Computed values

Q: What does r2SCAN-D4//ωB97X-D3(BJ) give for gaseous MoI4 (remark: the singlet is spin-contaminated, so the true gap may be twice this)?
A: The energy of the singlet relative to the triplet is 39.8 kJ/mol.

Q: What does PBE0-D3(BJ)//ωB97X-D3(BJ) give for gaseous IrO(acac)(CO) (acac: acetylacetonate) (remark: the singlet is spin-contaminated, so the true gap may be twice this; strong spin-orbit coupling is left out)?
A: The energy of the singlet relative to the triplet is 25.7 kJ/mol.

Task: estimate the r2SCAN-D4//ωB97X-D3(BJ) result for gaseous Co(OSi(NH2)3)(CO)2 (remark: a ground state's spin is unsure).
Answer: energy of the singlet relative to the triplet -13.3 kJ/mol

Task: estimate the PW6B95-D3(BJ)//ωB97X-D3(BJ) result for gaseous Mo(SiH3O)2Br2 (remark: the singlet is spin-contaminated, so the true gap may be twice this).
Answer: energy of the singlet relative to the triplet 30.1 kJ/mol

Q: What does PBE0-D3(BJ)//ωB97X-D3(BJ) give for gaseous Ni(HCOO)Cl (remark: the singlet is spin-contaminated, so the true gap may be twice this)?
A: The energy of the singlet relative to the triplet is 42.9 kJ/mol.

Task: estimate the PW6B95-D3(BJ)//ωB97X-D3(BJ) result for gaseous Rh(acac) (acac: acetylacetonate) (remark: the singlet is spin-contaminated, so the true gap may be twice this; a ground state's spin is unsure).
Answer: energy of the singlet relative to the triplet -4.1 kJ/mol

Task: estimate the PW6B95-D3(BJ)//ωB97X-V result for gaseous Ru(C6H6) (remark: the singlet is spin-contaminated, so the true gap may be twice this).
Answer: energy of the singlet relative to the triplet 31.0 kJ/mol

Q: What does PBE0-D3(BJ) give for gaseous [W(OMe)5]2 (remark: a ground state's spin is unsure)?
A: The energy of the singlet relative to the triplet is -36.5 kJ/mol.

Q: What does PBE0-D3(BJ)//ωB97X-D3(BJ) give for gaseous Ni(CH3)Cl (remark: the singlet is spin-contaminated, so the true gap may be twice this)?
A: The energy of the singlet relative to the triplet is 41.9 kJ/mol.

Q: What does PW6B95-D3(BJ)//ωB97X-D3(BJ) give for gaseous W(OH)2Cl2 (remark: strong spin-orbit coupling is left out)?
A: The energy of the singlet relative to the triplet is 23.8 kJ/mol.

Q: What does r2SCAN-D4//ωB97X-D3(BJ) give for gaseous Mo(SiCl3)Cl3 (remark: the singlet is spin-contaminated, so the true gap may be twice this)?
A: The energy of the singlet relative to the triplet is 36.9 kJ/mol.

Task: estimate the PBE0-D3(BJ)//ωB97X-D3(BJ) result for gaseous Mo(SiH3)Cl3 (remark: the singlet is spin-contaminated, so the true gap may be twice this).
Answer: energy of the singlet relative to the triplet 35.7 kJ/mol